First-principles data

1. wurtzite ZnO (space group P63mc), -0.8% biaxial strain in the (0001) plane: PBEsol ΔE vs. the undeformed cell 1.399 meV atom⁻¹, ⟨σ∥⟩ (tension positive) -1.681 GPa
2. C (carbon) (space group R-3m, rhombohedral), -1.2% isotropic strain within the (0001) plane: LDA ΔE vs. the undeformed cell 11.14 meV atom⁻¹, ⟨σ∥⟩ (tension positive) -16.27 GPa
3. HfSiC2 (space group R3m, rhombohedral), +0.5% isotropic strain within the (0001) plane: LDA ΔE vs. the undeformed cell 0.671 meV atom⁻¹, ⟨σ∥⟩ (tension positive) 1.725 GPa
4. KLiTe (space group P4/nmm), +2% uniaxial strain along [001], other dimensions held: PET-OMat-S (machine-learned potential) ΔE vs. the undeformed cell 1.101 meV atom⁻¹, σ (uniaxial, tension positive) 0.559 GPa
5. rock-salt titanium(IV) carbide (space group Fm-3m, cubic), ε_[111] = -0.5%, uniaxial: GFN1-xTB (tight binding) ΔE vs. the undeformed cell 0.255 meV atom⁻¹, σ (uniaxial, tension positive) -1.728 GPa
6. SiGe (space group P-3m1, trigonal), +3% isotropic strain within the (0001) plane: SCAN ΔE vs. the undeformed cell 24.71 meV atom⁻¹, ⟨σ∥⟩ (tension positive) 5.743 GPa
7. ZnSe (zinc monoselenide), +1% isotropic strain within the (110) plane: LDA ΔE vs. the undeformed cell 1.637 meV atom⁻¹, ⟨σ∥⟩ (tension positive) 1.163 GPa
8. wurtzite AlN (space group P63mc), -1.2% biaxial strain in the (0001) plane: r2SCAN+D4 ΔE vs. the undeformed cell 4.979 meV atom⁻¹, ⟨σ∥⟩ (tension positive) -6.285 GPa
9. CsCl-type MgY, ε_[110] = +0.8%, uniaxial: MEAM (force field) ΔE vs. the undeformed cell 0.316 meV atom⁻¹, σ (uniaxial, tension positive) 0.477 GPa
10. Au (gold), +2% isotropic strain within the (001) plane: PET-OMat-S (machine-learned potential) ΔE vs. the undeformed cell -0.330 meV atom⁻¹, ⟨σ∥⟩ (tension positive) -0.272 GPa
11. 2H-carborundum (space group P63mc, hexagonal), +3% isotropic strain within the (0001) plane: r2SCAN+D4 ΔE vs. the undeformed cell 33.94 meV atom⁻¹, ⟨σ∥⟩ (tension positive) 16.88 GPa
12. Ir (iridium), +2.25% shear deformation between [001] and [110]: PET-OMat-S (machine-learned potential) ΔE vs. the undeformed cell 5.779 meV atom⁻¹, shear stress τ 5.677 GPa